Calculated properties

[TASK] interstitial oxygen near the interface between amorphous Al2O3 and bixbyite In2O3(001), in amorphous Al2O3, 5.0 Å away from interface 1, relaxed coordination 2 × Al + 1 × O in charge state 0 and 3 × Al in charge state -2 (remark: one site in one model; its depth differs with its charge; the same calculation in HSE06 missed its lab check): E(0/-2) − EV in bixbyite In2O3 = 1.29 eV